With HSE06, we obtain for the point defect Niᵢ in wurtzite BeO in P6₃mc (in the energetically most favorable arrangement on its migration route) (remark: a rival form or path lies close; not checked against measurements) a relaxation volume ΔV_rel of the 0 charge state of 17.0 Å³. With HSE06, we obtain for Se_As–V_Ga in zinc-blende GaAs in F-43m (ground-state structure at each charge state q) (remark: the spin is unsure) a relaxation volume ΔV_rel of the 0 charge state of -10.1 Å³, a dE_f/dε for biaxial strain in the (001) plane, tension positive, q = 0 of 52 meV/%, a dE_f/dε for uniaxial stress ∥ [110] (ε > 0 in tension, q = 0, min. over orientations) of 0 meV/% and a strain derivative of the defect formation energy for uniaxial stress along [110] (tensile strain positive), charge state 0, maximum over defect orientations of 52 meV/%. Calculations on Al_Ti–Y_Ti in anatase TiO₂ in I4₁/amd (ground-state structure at each charge state q) with HSE06 (remark: not checked against measurements) yield a relaxation volume in charge state -2 with the Fermi level at the valence band maximum of 12.7 Å³, a charge-state -2 relaxation volume, Fermi level pinned to the conduction band edge of 13.1 Å³, a dΔE_f/dε for (001) in-plane biaxial strain (positive in tension), q = -2, εF = 0 at the VBM of -212 meV/%, a strain derivative of the defect formation energy for uniaxial stress along [100] (tensile strain positive), charge state -2, EF at the VBM, minimum over defect orientations of -89 meV/% and a max. dE_f/dε over orientations (uniaxial stress ∥ [100], tensile ε > 0, q = -2, EF = E_VBM) of -79 meV/%. With r2SCAN, we obtain for O on F's site next to a vacancy of F in CaF2 in Fm-3m (in its lowest form at each charge) (remark: not checked against measurements) a relaxation volume ΔV_rel of the 0 charge state of 1.1 Å³, a lowest (most negative or least positive) strain derivative of the formation energy among defect orientations, (001) biaxial tension, q = 0 of -22 meV/%, an upper bound over defect orientations of the formation energy change per unit tensile biaxial strain in the (001) plane, defect charge 0 of -2 meV/%, a dE_f/dε for uniaxial stress ∥ [110] (ε > 0 in tension, q = 0, min. over orientations) of -6 meV/% and a strain derivative of the defect formation energy for uniaxial stress along [110] (tensile strain positive), charge state 0, maximum over defect orientations of -1 meV/%. Calculations on the point defect Agᵢ in rhombohedral perovskite LaAlO₃ (in the energetically most favorable arrangement on its migration route) with HSE06 (remark: rough, as the host's stress is far from linear; a rival form or path lies close; not checked against measurements) yield a relaxation volume in charge state +1 with the Fermi level at the valence band maximum of 23.9 Å³ and a charge-state +1 relaxation volume, Fermi level pinned to the conduction band edge of 22.4 Å³. Calculations on the point defect Ir_Ge in tetragonal GeO₂ (ground-state structure at each charge state q) with HSE06 (remark: not checked against measurements) yield a relaxation volume ΔV_rel of the 0 charge state of 4.4 Å³. Calculations on Sc_Hf–Hᵢ in o-HfO₂ in Pca2₁ (ground-state structure at each charge state q) with HSE06 (remark: not checked against measurements) yield a relaxation volume in charge state -2 with the Fermi level at the valence band maximum of 4.4 Å³, a charge-state -2 relaxation volume, Fermi level pinned to the conduction band edge of 1.6 Å³, a dΔE_f/dε for (001) in-plane biaxial strain (positive in tension), q = -2, εF = 0 at the VBM of -29 meV/% and a linear coefficient of E_f(ε) for uniaxial stress in the [100] direction, ε > 0 in tension, charge state -2, εF at the VBM of 51 meV/%. Calculations on C on O's site next to Hf on Si's site in alpha-quartz SiO2 in P3221 (in its lowest form at each charge) with HSE06 (remark: depends on the cell's size; not checked against measurements) yield a relaxation volume in charge state +1 with the Fermi level at the valence band maximum of 9.6 Å³ and a charge-state +1 relaxation volume, Fermi level pinned to the conduction band edge of 26.5 Å³. With HSE06, we obtain for B_Al–Zr_Al in w-AlN (ground-state structure at each charge state q) (remark: not checked against measurements) a relaxation volume in charge state -1 with the Fermi level at the valence band maximum of 4.6 Å³, a charge-state -1 relaxation volume, Fermi level pinned to the conduction band edge of -2.4 Å³, a dΔE_f/dε for (001) in-plane biaxial strain (positive in tension), q = -1, εF = 0 at the VBM of -269 meV/%, a strain derivative of the defect formation energy for uniaxial stress along [100] (tensile strain positive), charge state -1, EF at the VBM, minimum over defect orientations of -142 meV/% and a max. dE_f/dε over orientations (uniaxial stress ∥ [100], tensile ε > 0, q = -1, EF = E_VBM) of -3 meV/%. With HSE06, we obtain for F_O–Zr_Al in alpha-Al₂O₃ in R-3c (ground-state structure at each charge state q) (remark: not checked against measurements) a relaxation volume in charge state -1 with the Fermi level at the valence band maximum of 16.1 Å³ and a charge-state -1 relaxation volume, Fermi level pinned to the conduction band edge of 7.9 Å³. With DD-r2SCAN, we obtain for Cl_C–Ti_Si in 4H-SiC (ground-state structure at each charge state q) (remark: not checked against measurements) a relaxation volume in charge state +3 with the Fermi level at the valence band maximum of 14.3 Å³, a charge-state +3 relaxation volume, Fermi level pinned to the conduction band edge of 15.8 Å³, a dΔE_f/dε for (001) in-plane biaxial strain (positive in tension), q = +3, εF = 0 at the VBM of -623 meV/% and a linear coefficient of E_f(ε) for uniaxial stress in the [100] direction, ε > 0 in tension, charge state +3, εF at the VBM of -249 meV/%. With DD-r2SCAN, we obtain for the point defect Niᵢ in cubic GaP (in the energetically most favorable arrangement on its migration route) (remark: not checked against measurements) a relaxation volume ΔV_rel of the 0 charge state of 5.8 Å³.